tetragonal In5Pt (#140) by r²SCAN => resistivity times mean free path along worst axis 39.9 ×10⁻¹⁶ Ω m²
triclinic C7H5BrClNO2 (#1) by r²SCAN+rVV10 => mean Bader charge (C) 0.48 e, mean Bader charge (H) 0.10 e, mean Bader charge (O) -1.18 e, mean Bader charge (N) -1.27 e, mean Bader charge (Br) -0.03 e, mean Bader charge (Cl) -0.20 e
tetragonal Au2Cu2Sb (#127) by r²SCAN => electrons per atom (filled shells, Cu 3d) 9.8, band centre from the Fermi level (filled shells, Cu 3d) -3.04 eV, electrons per atom (filled shells, Au 5d) 9.7, band centre from the Fermi level (filled shells, Au 5d) -4.82 eV, electrons per atom (filled shells, Sb 5s) 1.8, band centre from the Fermi level (filled shells, Sb 5s) -9.51 eV
monoclinic Ba4IrSe (#12) by r²SCAN+rVV10 => resistivity times mean free path along worst axis 111 ×10⁻¹⁶ Ω m²
CsRb3S2 (P-4m2) by r²SCAN+rVV10 => hole mass (in the ab plane) 4.0 m_e, hole mass (along c) 2.2 m_e
YBiTe3 (R3m) by r²SCAN+rVV10 => nearest neighbours (Y–Te) 3.00 Å, nearest neighbours (Bi–Te) 3.03 Å
monoclinic AlK2P2S7 (#12) by r²SCAN+rVV10 => quadrupole coupling size (Al) 5.85 MHz, highest NQR line (Al) 1.75 MHz
tetragonal BiInPd6 (#123) by r²SCAN => quadrupole coupling size (Bi) 20.9 MHz, highest NQR line (Bi) 3.48 MHz
monoclinic C14H8ClCuN5O4 (#9) by r²SCAN+rVV10 => bulk over shear modulus 3.52, longitudinal sound speed 3.47 km/s, transverse sound speed 1.58 km/s, mean sound speed 1.78 km/s, Debye temperature 240 K, minimum lattice thermal conductivity 0.76 W/(m K)
rhombohedral NaNp3O12Rb2 (#166) by r²SCAN shifted to the HSE06 gap + SOC => refractive index at 589 nm (across c) 2.30, refractive index at 589 nm (along c) 2.01
cubic Ga6Ir7Y4 (#229) by r²SCAN => states at the Fermi level 0.47 per eV per atom
orthorhombic Al2BaSr2 (#36) by r²SCAN+rVV10 (remark: metallic, and in good metals electrons carry most of the heat) => bulk over shear modulus 1.90, longitudinal sound speed 3.31 km/s, transverse sound speed 1.84 km/s, mean sound speed 2.05 km/s, Debye temperature 178 K, minimum lattice thermal conductivity 0.33 W/(m K)